Calculated properties

In2AlPd9 (Immm, #71), (001) in-plane biaxial strain of +2.4%, no out-of-plane cell relaxation | r2SCAN+SOC | average DOS within approximately ±0.4 eV of the Fermi level 0.495 states/eV per atom